We ran RPBE + dilute-defect thermodynamics on Al3V (I4/mmm) (tetragonal D0_22, V excess of 0.2 at.%) (remark: the same calculation in r2SCAN missed its lab check on diffusion in compounds) and found that its c-axis effective activation energy for diffusion mediated by Al vacancies at 300 °C, E_f + E_m is 2.42 eV.

When Al4Ca (I4/mmm) (off-stoichiometric, +0.2 at.% Al) is calculated with RPBE + dilute-defect thermodynamics (remark: the same calculation in r2SCAN missed its lab check on diffusion in compounds), the c-axis effective activation energy for diffusion mediated by Al vacancies at 300 °C, E_f + E_m is 0.94 eV, the apparent c-axis diffusion activation energy at 300 °C, Ca antisite–vacancy complex mechanism, formation plus migration is 4.90 eV and the effective activation energy of Al interstitial diffusion along the c axis at 300 °C (formation + migration) is 2.20 eV.

When Al3Nb (I4/mmm) (tetragonal D0_22, Nb excess of 0.2 at.%) is calculated with PBEsol + dilute-defect thermodynamics (remark: the same calculation in r2SCAN missed its lab check on diffusion in compounds), the total effective activation energy (vacancy formation plus migration) for diffusion perpendicular to the c axis by Al vacancies at 300 °C is 2.44 eV, the Arrhenius activation energy of D_⊥c for the Al antisite-vacancy pair at 300 °C, including defect formation and migration is 11.83 eV, the Arrhenius activation energy of D_⊥c for the Nb antisite-vacancy pair at 300 °C, including defect formation and migration is 2.53 eV and the effective activation energy of diffusion perpendicular to the c axis at 300 °C, Al interstitial mechanism, formation and migration included is 5.31 eV.

We ran r2SCAN + dilute-defect thermodynamics on Mo3Al (Pm-3n) (off-stoichiometric, +0.2 at.% Al) (remark: this method missed its lab check on diffusion in compounds) and found that its sum of effective vacancy formation energy and migration energy for diffusion via Al vacancies at 300 °C is 8.24 eV, its sum of effective vacancy formation energy and migration energy for diffusion via Mo vacancies at 300 °C is 4.44 eV, its apparent diffusion activation energy at 300 °C, Al antisite–vacancy complex mechanism, formation plus migration is 5.60 eV, its apparent diffusion activation energy at 300 °C, Mo antisite–vacancy complex mechanism, formation plus migration is 10.64 eV, its total effective activation energy Q for diffusion by Al_i at 300 °C, sum of interstitial formation and migration terms is 6.30 eV and its total effective activation energy Q for diffusion by Mo_i at 300 °C, sum of interstitial formation and migration terms is 8.37 eV.

When Al5W (P6322) (0.2 at.% excess W) is calculated with RPBE + dilute-defect thermodynamics (remark: the same calculation in r2SCAN missed its lab check on diffusion in compounds), the total effective activation energy (vacancy formation plus migration) for diffusion perpendicular to the c axis by Al vacancies at 300 °C is 1.55 eV, the Arrhenius activation energy of D_⊥c for the Al antisite-vacancy pair at 300 °C, including defect formation and migration is 10.09 eV and the effective activation energy of diffusion perpendicular to the c axis at 300 °C, Al interstitial mechanism, formation and migration included is 4.82 eV.

When Ni2Al3 (P-3m1) (off-stoichiometric, +0.2 at.% Al) is calculated with RPBE + dilute-defect thermodynamics (remark: the same calculation in r2SCAN missed its lab check on diffusion in compounds), the total effective activation energy (vacancy formation plus migration) for diffusion perpendicular to the c axis by Al vacancies at 300 °C is 3.42 eV, the total effective activation energy (vacancy formation plus migration) for diffusion perpendicular to the c axis by Ni vacancies at 300 °C is 2.61 eV and the effective activation energy of diffusion perpendicular to the c axis at 300 °C, Ni interstitial mechanism, formation and migration included is 3.13 eV.

When ZrAl (Cmcm) (off-stoichiometric, +0.2 at.% Zr) is calculated with RPBE + dilute-defect thermodynamics (remark: the same calculation in r2SCAN missed its lab check on diffusion in compounds), the effective activation energy for Al vacancy-mediated diffusion along the a axis at 300 °C (formation + migration) is 3.31 eV, the effective activation energy for Zr vacancy-mediated diffusion along the a axis at 300 °C (formation + migration) is 4.79 eV, the apparent a-axis diffusion activation energy at 300 °C, Al antisite–vacancy complex mechanism, formation plus migration is 7.03 eV, the apparent a-axis diffusion activation energy at 300 °C, Zr antisite–vacancy complex mechanism, formation plus migration is 2.67 eV, the E_a,eff(Al_i, ∥a, 300 °C), formation plus migration is 3.55 eV and the E_a,eff(Zr_i, ∥a, 300 °C), formation plus migration is 3.90 eV.

We ran PBEsol + dilute-defect thermodynamics on HfAl (Cmcm) (off-stoichiometric, +0.2 at.% Al) (remark: the same calculation in r2SCAN missed its lab check on diffusion in compounds) and found that its effective activation energy for Al vacancy-mediated diffusion along the a axis at 300 °C (formation + migration) is 4.40 eV, its effective activation energy for Hf vacancy-mediated diffusion along the a axis at 300 °C (formation + migration) is 4.02 eV, its apparent a-axis diffusion activation energy at 300 °C, Hf antisite–vacancy complex mechanism, formation plus migration is 6.19 eV, its E_a,eff(Al_i, ∥a, 300 °C), formation plus migration is 2.70 eV and its E_a,eff(Hf_i, ∥a, 300 °C), formation plus migration is 5.89 eV.

When Al3Y (P63/mmc) (0.2 at.% excess Y) is calculated with RPBE + dilute-defect thermodynamics (remark: the same calculation in r2SCAN missed its lab check on diffusion in compounds), the c-axis effective activation energy for diffusion mediated by Al vacancies at 300 °C, E_f + E_m is 1.60 eV, the apparent c-axis diffusion activation energy at 300 °C, Al antisite–vacancy complex mechanism, formation plus migration is 10.00 eV, the apparent c-axis diffusion activation energy at 300 °C, Y antisite–vacancy complex mechanism, formation plus migration is 1.34 eV and the effective activation energy of Al interstitial diffusion along the c axis at 300 °C (formation + migration) is 3.94 eV.